Calculated properties

harmonic transition-state theory on RPBE//rev-vdW-DF2 gives the reaction Co(tmeda)Cl2* + AlH3* → Co(tmeda)Cl* + AlH3Cl* on Al/Co-terminated CoAl(110) (tmeda: tetramethylethylenediamine) (remark: may include the slab's own magnetism; only an estimate, as no saddle converged; further bonds break past the saddle) a log10 of the site-normalized forward rate constant in s⁻¹ at unit coverages, 200 °C of 9.7, a log10 of the site-normalized forward rate constant in s⁻¹ at unit coverages, 300 °C of 10.1 and a log10 of the site-normalized forward rate constant in s⁻¹ at unit coverages, 400 °C of 10.5.